Calculated properties

Within PBEsol, Ge_1 on W(211) is found to have a d_min(adatom–W) at the lowest-energy adsorption site of 2.62 angstrom, a vertical adatom height in the most favourable adsorption site, referenced to the clean surface's outermost atom of 1.20 angstrom, a Bader charge at the most stable site of -0.37 e and an unsigned Hirshfeld spin moment of the adatom in its ground-state adsorption site of 0.00 μ_B.
a single Mo adatom on W-substituted Cu(100) (W in 1/4 of the top layer) was studied in PBEsol (remark: a lower site may have been missed; the adatom is metastable, as it's lower once it enters or rearranges the surface; the adatom is partly embedded, or the surface buckles under it; the added element's arrangement is assumed), where its d_min(adatom–W) at the lowest-energy adsorption site equals 2.18 angstrom, its vertical adatom height in the most favourable adsorption site, referenced to the clean surface's outermost atom equals 1.42 angstrom, its Bader charge at the most stable site equals 0.25 e and its unsigned Hirshfeld spin moment of the adatom in its ground-state adsorption site equals 0.00 μ_B.